Computed values

We ran r2SCAN+rVV10 on K4NaCe3S8 in R-3m and found that its states at the Fermi level is 0.92 per eV per atom.
When K2PdP2S6 in Pnma is calculated with r2SCAN+rVV10, the volume is 25 Å³/atom.
We ran r2SCAN+rVV10 on Ba6N3H2I in P-3m1 and found that its electrons per atom (filled shells, I 5p) is 5.7 and its band centre from the valence band top (filled shells, I 5p) is -3.17 eV.
When CuAg2Zn3 in C2/m is calculated with DFT-r2SCAN, the interband ε2 (3 eV) is 10 and the interband ε2 (5 eV) is 3.2.